LAK on r²SCAN geometries run on amorphous InGaZnO4 of low density (4.75 g/cm³), O atom (bonded to 2 In and 1 Zn; to 3 In and 1 Zn without the defect; 3.05 Å from the defect) at interstitial H (charge -1; as a hydroxyl; nearest metals Ga at 2.4 Å, In at 2.5 Å, In at 2.6 Å, In at 2.8 Å and Ga at 3.0 Å) (remark: such values missed their lab check; a learned potential made the glass; it may ionize in a larger cell; metals trap two of the electrons, and in HSE06 such forms are almost never as stable as charge +1) finished: quadrupole coupling C_Q of ¹⁷O = 4.06 MHz
transition-state theory on HSE06-D3(BJ)//r²SCAN+rVV10 run on amorphous HfO2 with 6.7 OH per nm², tetrakis(dimethylamido)hafnium adsorbed on a full inhibitor layer of hexanethiol (bound by HexSH + OH* → C6H13S* + H2O; 4.2 per nm²), 1.19 nm² cell (remark: not checked against measurements; one patch of a glass that a learned potential made; with estimated vibrations) finished: log10 of the rate constant of molecular desorption in s⁻¹ (150 °C) = 11.7
DFT-r2SCAN run on amorphous indium-zinc oxide (1:3 In:Zn), O atom (neighbours Zn at 2.06 Å (which has 3 O), Zn at 2.08 Å (4 O), Zn at 2.09 Å (5 O), In at 2.14 Å (5 O); 2.6 Å from the defect) at an O vacancy holding one H (charge +1; as H on metal; the missing O was bonded to 1 In and 3 Zn; nearest metals Zn at 2.0 Å, Zn at 2.0 Å, In at 2.4 Å, Zn at 2.4 Å and Zn at 3.2 Å) (remark: not checked against measurements; a learned potential made the glass; without the cell's charged background, about 0.2 eV higher per unit of positive charge; with the core hole its sign may differ) finished: initial-state O 1s binding-energy shift (relative to its element's mean in the defect-free film) = -0.24 eV, initial-state O 1s binding-energy shift (relative to the same atom without the defect) = 0.29 eV
transition-state theory on r²SCAN+rVV10 run on amorphous SiO2 with 4.1 OH per nm², reaction O-H* + MoCl5 → O-MoCl4* + HCl at a full inhibitor layer of tris(dimethylamino)(methyl)silane (bound by SiMe(NMe2)3 + H* → SiC5H15N2* + C2H7N; 1.4 per nm²), 1.45 nm² cell, gas at 10 Pa (remark: not checked against measurements; from a constrained structure, not a true saddle; one patch of a glass that a learned potential made; the slab has a lower form; with estimated vibrations) finished: log10 of the reaction probability per collision (400 °C) = -3.6
r²SCAN on r²SCAN+rVV10 geometries run on (0001) face of beta-Si3N4 bearing 6.0 NH2 and 6.0 NH species per square nanometre, surface N atom (bonded to H and Si, and to Si of the adsorbate; donating an H bond to N; level with the adsorbate-free surface's top heavy atom) beside the adsorbed product of the step N-H* + SiMe2(NMe2)2 → N-SiMe2(NMe2)* + HNMe2, coverage 0.67 × 10¹⁴ cm⁻² (remark: the product may have lower forms) finished: Bader charge of N (ground state) = -2.02 e, Bader charge of N (with the core hole, counting its charge) = -1.59 e
transition-state theory on r²SCAN+rVV10 run on one H2 molecule on free-standing graphene with a divacancy whose 4 rim atoms are replaced by O (remark: not checked against measurements; rough, by a factor of ten or more; no tunnelling) finished: log10 of the rate of crossing the barrier through the sheet in s⁻¹ (per opening, from the gas at 1 bar, 25 °C) = -32.4, log10 of the prefactor for crossing the barrier through the sheet in s⁻¹ (per opening, from the gas at 1 bar, 25 °C) = 3.8, log10 of the rate of crossing the barrier through the sheet in s⁻¹ (per opening, from the gas at 1 bar, 400 °C) = -10.7, log10 of the prefactor for crossing the barrier through the sheet in s⁻¹ (per opening, from the gas at 1 bar, 400 °C) = 5.3
HISS run on interstitial H2 in amorphous In-Zn-O (In:Zn = 1:2) (remark: a learned potential made the glass; not checked against measurements) finished: standard deviation over sites beside voids of the lowest single-hop barrier (charge 0, from H2 to one H on metal and a hydroxyl) = 0.08 eV, standard deviation over sites beside voids of the lowest single-hop barrier (charge 0, H2 moves to another place) = 0.22 eV
PBEsol at r²SCAN's lattice run on cubic Sc2O3, H interstitial (H_i), charge +1, C1 symmetry, local vibrational mode: the 2nd highest of 3, a bend or wag of H across its bond to O finished: harmonic wavenumber = 1121 cm-1
PBE0-D3(BJ) run on gaseous AlMe2(nPr) finished: dipole moment = 0.19 D, HOMO energy = -7.06 eV, calculated HOMO-LUMO gap = 6.65 eV, zero-point energy = 429.1 kJ/mol, standard entropy at 298 K = 424 J/(mol K), harmonic wavenumber of the strongest infrared band = 747 cm-1
DFT-PBEsol run on alpha-Ta, v_Ta-mediated Ni_Ta diffusion, path: the lowest for long-range travel (remark: this method missed its lab check) finished: migration volume (positive if pressure raises the barrier) = 2.5 Å³, slope of the migration barrier with tensile biaxial strain in the (110) plane (minimum over orientations) = -46 meV/%, slope of the migration barrier with tensile biaxial strain in the (110) plane (maximum over orientations) = -14 meV/%, slope of the migration barrier with tensile strain under uniaxial stress along [100] = -8 meV/%
RPBE run on Σ9 (114)[1-10] symmetric tilt grain boundary in CsCl-type RuAl (remark: not checked against measurements) finished: work of separation = 3.27 J/m²
B2GP-PLYP-D3(BJ)//ωB97X-D3(BJ) run on the gas-phase ion-pair formation e⁻ + PtO(OH)2 → Pt(OH)2⁺ + O⁻ + e⁻ (remark: not checked against measurements; a ground state's spin is unsure) finished: thermochemical threshold energy at 0 K = 11.58 eV
ωB97X-D3(BJ) run on gaseous GeF3Cl⁻, doublet, anion of: chlorotrifluorogermane finished: largest F-Ge-F angle = 101 degrees
r²SCAN+rVV10//rev-vdW-DF2 run on the reaction Al(N(CH3)2)(acac)* → Al(N(CH3)2)* + acac* on Al/Rh-terminated RhAl(110), acac: acetylacetonate (remark: the same calculation in rev-vdW-DF2 missed its lab check; DFT didn't follow the whole path) finished: activation barrier from the adsorbed reactant = 1.59 eV
r²SCAN-D4/SMD//B3LYP-D4 with no outer waters run on the aqueous equilibrium [Co(H2O)6]³⁺ + C2H8N2 ⇌ [Co(C2H8N2)(H2O)4]³⁺ + 2 H2O, ligand, in any protonation state: ethylenediamine (remark: the same calculation in ωB97M-V/SMD missed its lab check; the method's mean absolute error on like measurements is 8.8 log units) finished: log10 of the binding constant at 25 °C = 29.3
LAK on r²SCAN geometries run on amorphous In-Ga-Zn oxide (In:Ga:Zn = 1:1:2), In atom (bonded to 6 O; 3.50 Å from the defect) at interstitial H (charge -1; as a hydroxyl; nearest metals Zn at 2.4 Å, Zn at 2.4 Å, Zn at 2.5 Å, Ga at 2.8 Å and In at 3.0 Å) (remark: such values missed their lab check, which had only other elements; a learned potential made the glass; it may ionize in a larger cell; metals trap two of the electrons, and in HSE06 such forms are almost never as stable as charge +1) finished: quadrupole coupling C_Q of ¹¹⁵In = 251 MHz
DFT-PBEsol run on B1-phase AlN with In occupying 8.33% of cation sites, 0 GPa, Al44In4N48 quasirandom supercell, single configuration (remark: the same calculation in r2SCAN+rVV10 missed its lab check) finished: energy relative to the wurtzite phase = 309.5 meV per formula unit
DFT-HSE06 run on zinc-blende Ge0.5Si0.5, Ca dopant on a Si site (Ca_Si), ordered structure, charge state -2, off-center Ca (remark: from a small supercell, whose images affect the defect strongly) finished: distance from Ca to Ge (the 3 nearest Ge among the neighbors of Ca and of its starting site) = 2.80 Å, stretching force constant between Ca and Ge (the 3 nearest Ge among the neighbors of Ca and of its starting site) = 4.7 eV/Å², distance from Ca to Ge (the 4th nearest Ge among the neighbors of Ca and of its starting site) = 2.84 Å, stretching force constant between Ca and Ge (the 4th nearest Ge among the neighbors of Ca and of its starting site) = 4.4 eV/Å²
DFT-PBEsol run on adsorbate-free Si(001)-(2x1), band of the antisymmetric N-H stretch of NH2 bonded to Si (one mode per cell) at the reacting site after the step NH3(g) → NH2* + H* (at the two atoms of one dimer (bare Si and bare Si)), 2.4 nm² supercell (remark: the product may have lower forms) finished: harmonic wavenumber = 3529 cm-1
r²SCAN-D4//PBE0-D3(BJ) run on gas-phase reaction GeH4 + H2O → GeH3(OH) + H2 (remark: not checked against measurements) finished: reaction enthalpy at 298 K = -5.0 kJ/mol
r²SCAN+rVV10//rev-vdW-DF2 run on splitting of surface-bound BHN(C(CH3)(NCH3))(CH3) into surface-bound BN(C(CH3)(NCH3))(CH3) and one hydrogen adatom on the (111) face of nickel (remark: the same calculation in rev-vdW-DF2 missed its lab check) finished: activation barrier from the adsorbed reactant = 0.13 eV
CCSD(T)//ωB97X-D3(BJ) run on gas-phase dissociation Zn(nBu) → Zn + nBu (remark: not checked against measurements) finished: bond dissociation energy at 0 K = 0.58 eV
r²SCAN ΔSCF on r²SCAN+rVV10 geometries run on bare Ru(0001), O atom (in C9H9O3Ru; bonded to C; one of 3 alike) of the adsorbed product of the step Ru(dmbd)(CO)3 → C9H9O3Ru* + H* (Ru(dmbd)(CO)3 dissociates at a C-H bond of one of the diene's methyls; dmbd = 2,3-dimethylbutadiene), coverage 0.99 per nm² (remark: its lab check passed, but had no case like this; the product may have lower forms; a charge-transfer final state, so the main line may lie higher) finished: core-level O 1s binding energy (from the Fermi level, calibrated to one measured line) = 533.40 eV
RPBE//rev-vdW-DF2 run on SiH4(ads) → SiH3(ads) + H(ads) on TiSi2(111) (C54 phase, Si termination, Cl precoverage 10.3 nm⁻²), 1.36 nm² surface supercell (remark: the layer has a lower arrangement that the search missed; the surface itself rearranges; counts from the reactant's rearranged layer; the top may be too high, as its layer is in a higher form than the reactant's; may include a further rebuilding of the surface) finished: energy of the transition state relative to the gas-phase reactant = 2.04 eV